DFT results

1. a-InGaZnO4 at a low density of 5.24 g/cm³, In atom (bonded to 5 O at 2.06 to 2.25 Å), defect-free, quenched sample 5: LAK on r2SCAN geometries (remark: such values missed their lab check, which had only other elements; a learned potential made the glass) quadrupole coupling C_Q of ¹¹⁵In -165 MHz